DFT results

rhombohedral CdCsN3O6 in R3, neutral vacant N site, simulation box of 33 atoms
functional: DD-r2SCANH
theoretical largest energy gap near the Fermi level: 5.404 eV
theoretical energy separation between the highest filled and lowest empty states: 5.404 eV
total spin magnetic moment of the cell: 1 Bohr magnetons
highest spin moment of any atom: 0.391 Bohr magnetons

orthorhombic Al2CaS2Se2 in Cccm, neutral native Al interstitial, simulation box of 56 atoms
functional: evGW0@r2SCAN
theoretical largest energy gap near the Fermi level: 2.173 eV
theoretical energy separation between the highest filled and lowest empty states: 1.968 eV

SrCa3Hf4O12 in Pm, Ba substituting for Ca (site 2 of 3), 1 in 6
functional: TM
theoretical largest energy gap near the Fermi level: 4.397 eV
theoretical energy separation between the highest filled and lowest empty states: 4.397 eV

monoclinic AuBr4Tl in C2/m, substitutional Ga on the Tl site, dopant: Ga, 12.5%
functional: HSE06
theoretical largest energy gap near the Fermi level: 1.468 eV
theoretical energy separation between the highest filled and lowest empty states: 1.468 eV

InAl2As2Sb in Pm
functional: HSE06
theoretical largest energy gap near the Fermi level: 0.835 eV
theoretical energy separation between the highest filled and lowest empty states: 0.835 eV

rhombohedral Al3InP2Sb2 in R3m
functional: LDA
theoretical largest energy gap near the Fermi level: 0.394 eV
theoretical energy separation between the highest filled and lowest empty states: 0.394 eV

RbCuC2 in P42/mmc, Ge substituting for C, 1 in 16
functional: HSE06
theoretical largest energy gap near the Fermi level: 2.093 eV
theoretical energy separation between the highest filled and lowest empty states: 2.093 eV

trigonal Se10Sn2TiZr2 in P3m1
functional: HSE06+D3(BJ)
theoretical largest energy gap near the Fermi level: 0.770 eV
theoretical energy separation between the highest filled and lowest empty states: 0.770 eV